r²SCAN run on AuNa5I4 [I4/mmm] finished: density = 4.20 g/cm³, energy above competing phases = 57 meV/atom, cohesive energy = 2.58 eV/atom
r²SCAN+U run on MnMgRb2F6 [P4/mmm] finished: density = 4.23 g/cm³, energy above competing phases = 2 meV/atom
r²SCAN run on IrAsSe [P213] finished: density = 10.79 g/cm³, energy above competing phases = 8 meV/atom, cohesive energy = 4.78 eV/atom [measured: IrAsSe (pyrite-type derivative): density 10.97 g/cm³ (298 K, X-ray density)]
GGA-PBEsol run on Zr3Be5Zn [P-62m] finished: density = 5.10 g/cm³, states at Fermi level = 0.59 per eV per atom